Compound, Symmetry, System, Theory, Remark, Result
TeO3, R-3c, "-4.5% biaxial strain in the (11-20) plane, other dimensions held", GGA-PBEsol, without LO-TO splitting, highest-frequency Γ mode without LO–TO splitting 842 1/cm
orthorhombic sodium phosphanide (NaPH2), Imm2, -, LDA, doubtful: it includes the strain energy of another functional's geometry, formation energy -0.23 eV/atom
RuPtCuAl3, Amm2, -, HSE06, -, volume per atom 13.9 Å3/atom
orthorhombic MgZnSSe, Pmm2, "biaxial ε∥ = -1%, (001) plane", HSE12, -, calculated lowest direct band-gap energy E_dir 3.524 eV; energy relative to the unstrained structure 1.149 meV per atom; half-trace of the in-plane stress tensor (compression negative) -0.719 GPa
trigonal tin silicide SnSi2, P3m1, "biaxial ε∥ = +2.4%, (0001) plane", r²SCAN, doubtful: the gap is so narrow that the bands may be crossed or inverted, calculated lowest direct band-gap energy E_dir 0.180 eV
As4Se3Te3, Cm, -, evGW@r²SCAN, -, calculated lowest direct band-gap energy E_dir 0.750 eV
tetragonal intermetallic TaRh2Zn, I4/mmm, -, PET-OMAD-S (machine-learned potential), -, single-crystal elastic constant C44 116.5 GPa; νH 0.326; longitudinal wave speed cL in a polycrystal 5.128 km s⁻¹; polycrystalline transverse sound velocity 2.605 km s⁻¹; Debye temperature from elastic constants 358.1 K
orthorhombic Na4Ag2Br3Cl3, Amm2, -, r²SCAN, -, static dielectric constant 8.6
orthorhombic Sr4SiGeO8, F222, -, r²SCAN+D3(BJ), -, formation energy -3.03 eV/atom
monoclinic GeSnS3Se, Pm, -, rVV10, -, compression modulus 38 GPa
monoclinic TiV2CN2, Cm, -, GGA-PBEsol, -, calculated bandgap energy 0.00 eV
orthorhombic titanium tantalum silicide TiTa3Si2, Fmm2, -, PET-OMat-S (machine-learned potential), -, Voigt–Reuss–Hill shear modulus 104.7 GPa; isotropic Young's modulus in the Voigt–Reuss–Hill (VRH) scheme 266.1 GPa; νH 0.271; longitudinal wave speed cL in a polycrystal 5.462 km s⁻¹; polycrystalline transverse sound velocity 3.059 km s⁻¹; Debye temperature from elastic constants 402.2 K